Calculated properties

| Formula | Case | Functional | Remark | Result |
|---|---|---|---|---|
| bare (10-10)-oriented wurtzite ZnO surface | etch step *OH + *OH → *O + H2O(g) (H2O forming from OH and a neighbouring OH; once the site has reacted with 2 HBr), supercell cross-section 1.34 nm² | HSE06-D3(BJ)//r2SCAN+rVV10 | not checked against measurements; a higher saddle may lie on the way; includes a rearrangement after desorption; the initial surface may have a lower form | overall activation energy (maximum energy rise from any state to any later state, desorption included) 2.13 eV |
| thermal ALD of TiSi2 on Si/Ti-terminated C54-TiSi2(131) (axes a < b < c) from Ti(N(CH3)2)4, then SiH4 | doses: 10 Pa for 2 s then 100 Pa for 10 s, with 5 s purges | a mean-field microkinetic model on r2SCAN+rVV10//rev-vdW-DF2 (worse than guessing on published processes) | this model missed its lab check; the model has no sink for the precursor's carbon, so any that stays limits growth; saturation is unsure, as dense layers rebuild the surface; no growth of TiSi2, with solid SiC favoured; that may be false, as this functional puts deposition too far uphill | net growth per cycle (GPC) of Si at 100 °C 0.00 atoms/nm²; net growth per cycle (GPC) of Ti at 100 °C 0.00 atoms/nm²; net growth per cycle (GPC) of Si at 200 °C 0.00 atoms/nm²; net growth per cycle (GPC) of Ti at 200 °C 0.00 atoms/nm²; net growth per cycle (GPC) of Si at 400 °C 0.0071 atoms/nm²; net growth per cycle (GPC) of Ti at 400 °C 0.00 atoms/nm² |
| bare hexagonal La2O3(0001) | ordered monolayer of the amine C8H19N (R-NH2 → RNH2*, R = octyl), 2.99 molecules per nm², 2 per cell | optB88-vdW on rev-vdW-DF2 geometries | not checked against measurements | reaction energy per molecule relative to the uncoated surface and gas-phase molecules (negative = favorable) -1.58 eV |
| rock-salt magnesium oxide | Os_Mg defect, charge -1, spin 1/2, about D4h symmetry, nucleus: Mg with 6 O at 2.07 to 2.16 Å, 2.94 Å from the atom with the most spin, mean of 8 alike | r2SCAN on HSE06 geometries | the isotropic part lacks core polarization | isotropic HFCC of magnesium-25 -1.01 MHz; ²⁵Mg axial hyperfine parameter b (A∥ = a + 2b) -0.17 MHz |